When IrCo3 (space group Pm-3m) is calculated with PBE, the net magnetic moment is 1.28 μB per atom.
We ran WC on titanium aluminide (TiAl) (space group P-6m2) (remark: doubtful) and found that its net magnetic moment is 0.00 μB per atom.
When FeCaSi2O6 hedenbergite ((100) biaxial strain, ε∥ = +2%, ε⊥ = 0) is calculated with PBEsol, the net magnetic moment is 0.40 μB per atom.
When MoCrTe4 (space group P-6m2) (+2.25% shear strain between [11-20] and [1-100]) is calculated with rev-vdW-DF2, the net magnetic moment is 0.34 μB per atom.